{"compound": "In₂GaPAs₂", "space_group": "Cm", "system": "+0.5% uniaxial strain parallel to [001]", "method": "PBEsol", "energy relative to the unstrained cell [meV/atom]": 0.162, "uniaxial stress, positive in tension [GPa]": 0.440}
{"compound": "Co₆HgSn", "space_group": "R3̄m", "method": "SevenNet-l3i5 (machine-learned potential)", "elastic constant C11 [GPa]": 269.4, "elastic constant C12 [GPa]": 166.9, "elastic constant C13 [GPa]": 136.4, "elastic constant C33 [GPa]": 319.1, "elastic constant C44 [GPa]": 24.93}
{"compound": "WMo3S3Se5", "space_group": "P3m1", "method": "rev-vdW-DF2", "remark": "doubtful: the gap is so narrow that the bands may be inverted", "mean electron mass [m_e]": 0.65}
{"compound": "fluorite-type CoSi₂", "space_group": "Fm3̄m", "method": "PBEsol", "elastic constant C44 [GPa]": 93.17, "measured": "C44 84 GPa (single crystal, 298 K, ultrasonic)"}